Cs2Pr2PaS6 (C2/m) by r²SCAN+rVV10 => electron density of states mass 0.80 m_e, effective density of conduction states at 300 K 1.8e+19 per cm³, distance to the next conduction band of its spin 0.10 eV, distance to the conduction bottom of the other spin 0.07 eV, hole mass 27 m_e, hole density of states mass 8.3 m_e
Zr2Rh (No. 63) by r2SCAN => colour CIELAB (L*) 82, colour CIELAB (a*) 0.00, colour CIELAB (b*) 9, colour CIELAB (C*) 9
LiInNpBr6 (No. 163) by r²SCAN+rVV10 => nearest neighbours (Li–Br) 2.74 Å, nearest neighbours (Np–Br) 2.77 Å, nearest neighbours (In–Br) 3.17 Å
Pr2Ta2O7Cl2 (No. 12) by GW (G0W0@r²SCAN) (remark: 4f levels left out) => calculated band gap 5.03 eV
Pr3Os4Ge13 (No. 223) by r2SCAN (remark: 4f levels left out) => calculated band gap with spin-orbit coupling 0.00 eV
Cs4SrNp3O12 (No. 229) by r²SCAN shifted to the HSE06 gap => refractive index at long wavelengths 2.08, electronic permittivity 4.32, refractive index at 589 nm 2.16, Abbe number 18, onset of direct absorption at 1 per μm 3.67 eV, calculated onset above band gap 0.40 eV
Ba2Fe2P2N (No. 12) by HSE06 => calculated least direct gap 1.29 eV
BaTiSe2S (P4/mmm) by r²SCAN+rVV10 => states at the Fermi level 0.21 per eV per atom